According to PET-OMat-S (machine-learned potential), Y<sub>2</sub>CoPtB in P4/mmm has a highest zone-centre vibration of the computed cell of 802.9 cm⁻¹.

At the r2SCAN meta-GGA level, VTaO4 in I41md shows a highest zone-centre vibration of the computed cell of 843.0 cm⁻¹ and a largest spin moment on one atom of 1.621 μB.

According to r2SCAN meta-GGA, Nb3Rh in Pm-3n has a highest zone-centre vibration of the computed cell of 302.0 cm⁻¹, a Poisson's ratio (Hill average) of 0.309, a longitudinal speed of sound in a polycrystal of 6.040 km/s, a transverse speed of sound in a polycrystal of 3.173 km/s and an elastic Debye temperature of 410.6 K.

According to MACE-MPA-0+D3(BJ) (machine-learned potential), C<sub>4</sub>BiSbO<sub>6</sub> in Cm has a highest zone-centre vibration of the computed cell of 1732 cm⁻¹ and an energy of mixing from C2BiO3 and C2SbO3 in the C2/m structure of 6.541 meV/atom.

According to GGA-PBEsol, Ca<sub>2</sub>VO<sub>3</sub> in Immm (uniaxial [010] strain of +1.6%) has a highest zone-centre vibration of the computed cell of 488.3 cm⁻¹, a largest spin moment on one atom of 2.109 μB, an energy relative to the unstrained cell of 2.459 meV/atom and a uniaxial stress, positive in tension of 4.035 GPa.

At the r2SCAN meta-GGA level, CsKTlTaSe<sub>4</sub> in I222 shows a highest zone-centre vibration of the computed cell of 273.1 cm⁻¹ and an energy of mixing from K2TlTaSe4 and Cs2TlTaSe4 in the I-42m structure of 3.300 meV/atom.

According to HSE06+D3, Hg<sub>3</sub>Ga<sub>3</sub>Te<sub>2</sub>SeI<sub>3</sub> in P31m has a highest zone-centre vibration of the computed cell of 257.1 cm⁻¹ and an energy of mixing from HgGaTeI and HgGaSeI in the P3m1 structure of -1.097 meV/atom.

At the GGA-PBEsol level, alpha-WO<sub>3</sub> in P4/nmm ((100)-plane biaxial strain: -2.4%) shows a highest zone-centre vibration of the computed cell of 1052 cm⁻¹, an energy relative to the unstrained cell of 13.49 meV/atom and a mean in-plane stress, positive in tension of -6.801 GPa.

At the r2SCAN meta-GGA level, PbTiO<sub>3</sub> in Imma shows a highest zone-centre vibration of the computed cell of 800.2 cm⁻¹.

At the r2SCAN meta-GGA level, MgCdS2 in Pc shows a highest zone-centre vibration of the computed cell of 367.9 cm⁻¹.

At the GFN1-xTB (tight binding) level, Bi<sub>2</sub>Te<sub>2</sub>Se in Cm shows a highest zone-centre vibration of the computed cell of 188.9 cm⁻¹ and an energy of mixing from Bi2Te3 and Bi2Se3 in the R-3m structure of 6.070 meV/atom.

At the EAM (force field) level, CoPdNi4 in P2/m shows a highest zone-centre vibration of the computed cell of 298.8 cm⁻¹ and an energy of mixing from CoNi2 and PdNi2 in the I4/mmm structure of 10.11 meV/atom.

At the HSE06 hybrid DFT level, K<sub>2</sub>Cu<sub>2</sub>SeS in C2/m shows a highest zone-centre vibration of the computed cell of 283.9 cm⁻¹ and an energy of mixing from KCuSe and KCuS in the P63/mmc structure of 2.428 meV/atom.

At the HSE06 hybrid DFT level, Zn<sub>2</sub>SnSiAsP<sub>3</sub> in P1 shows a highest zone-centre vibration of the computed cell of 466.2 cm⁻¹ and an energy of mixing from Zn2SnSiAs4 and Zn2SnSiP4 in the I-4 structure of 3.657 meV/atom.

At the r2SCAN+D3(BJ) level, CdAsBr in P2<sub>1</sub>/m shows a highest zone-centre vibration of the computed cell of 277.5 cm⁻¹.

At the MACE-MPA-0 (machine-learned potential) level, RbKCu<sub>2</sub>O<sub>2</sub> in Amm2 shows a highest zone-centre vibration of the computed cell of 593.8 cm⁻¹ and an energy of mixing from KCuO and RbCuO in the Cmcm structure of 5.356 meV/atom.

According to SevenNet-l3i5 (machine-learned potential), Nb<sub>4</sub>TaW in P2/m has a highest zone-centre vibration of the computed cell of 214.8 cm⁻¹ and an energy of mixing from Nb2W and Nb2Ta in the I4/mmm structure of -0.530 meV/atom.

According to r2SCAN+D3(BJ), Fr<sub>2</sub>CuAgTiTe<sub>4</sub> in C222 has a highest zone-centre vibration of the computed cell of 285.7 cm⁻¹.

At the GFN1-xTB (tight binding) level, ordered Sn<sub>0.2</sub>Si<sub>0.8</sub> in C2/m shows a highest zone-centre vibration of the computed cell of 483.8 cm⁻¹.

At the r2SCAN meta-GGA level, Cu<sub>2</sub>FeBr<sub>4</sub> in I-42m shows a highest zone-centre vibration of the computed cell of 240.8 cm⁻¹ and a largest spin moment on one atom of 3.466 μB.

At the GGA-PBEsol level, Sr2WO5 in C2/c (-1.2% biaxial strain in the (001) plane) shows a highest zone-centre vibration of the computed cell of 866.8 cm⁻¹, an energy relative to the unstrained cell of 2.047 meV/atom and a mean in-plane stress, positive in tension of -1.956 GPa.

At the r2SCAN meta-GGA level, BaSrBiBr in R-3m shows a highest zone-centre vibration of the computed cell of 124.4 cm⁻¹.

At the HSE06 hybrid DFT level, In<sub>3</sub>AlSb<sub>2</sub>As<sub>2</sub> in Pmm2 shows a highest zone-centre vibration of the computed cell of 325.6 cm⁻¹ and an energy of mixing from In3AlAs4 and In3AlSb4 in the Pmm2 structure of 25.33 meV/atom.

According to GGA-PBEsol, Be<sub>4</sub>Te<sub>3</sub>O in Amm2 has a highest zone-centre vibration of the computed cell of 666.1 cm⁻¹.